r2SCAN+rVV10 predicts that the reaction N-H* + SiMe3Cl → N-SiMe2Cl* + CH4 (first ligand exchange) on β-Si<sub>3</sub>N<sub>4</sub>(0001) substrate with reactive-site densities of 6.0 NH<sub>2</sub>/nm² and 6.0 NH/nm² (1.50 nm² slab cell) has a net charge of the reacting N atom from Bader analysis of the transition state of -1.88 e, a net charge of the reacting H atom from Bader analysis of the transition state of 0.40 e, a net charge of the reacting Si atom from Bader analysis of the transition state of 2.96 e and a net charge of the reacting C atom from Bader analysis of the transition state of -0.49 e.
r2SCAN+rVV10 gives the reaction Ru(EtCp)(NC4H4) → Ru(EtCp)* + NC4H4* (Ru(EtCp)(NC4H4) = (ethylcyclopentadienyl)(pyrrolyl)ruthenium) on bare Ru(0001) (1.01 nm² cell) (remark: crowded by its periodic images) a q<sub>B</sub>(reacting N, TS) from Bader charge analysis of -1.11 e.